Computed values

Crystal & Symmetry & Theory & Remark & Energy of mixing from InAlS2 and InAlSe2 in the Pnma structure [meV/atom] \\
\hline
InAlSeS & Pnma & HSE12 & doubtful: it includes the strain energy of another functional's geometry & -15.88 \\
Al₄In₄Se₇S & Pm & DFT (LDA) & doubtful: it includes the strain energy of another functional's geometry & -2.096 \\